{"formula": "Σ3 (111)[1-10] symmetric tilt CSL boundary in CsCl-type RuAl with Al substituted by Co", "case": "substituted for Al where the boundary is most open, one solute atom per 0.62 nm² of grain boundary", "xc": "r²SCAN", "remark": "not checked against measurements", "energy change on moving the solute from a substitutional site in bulk RuAl to the segregation site [eV]": 0.07}